DFT results

S at a Si site of the [001] Σ5 (210) symmetric tilt grain boundary in C1 (CaF2-type) NiSi2 (solute swapped for a Si atom 0.9 Å from the plane of the boundary, one per 1.30 nm² of boundary area) was studied in r2SCAN (remark: not checked against measurements), where its segregation energy from a substitutional site in bulk NiSi2 (negative if bound) equals -0.98 eV.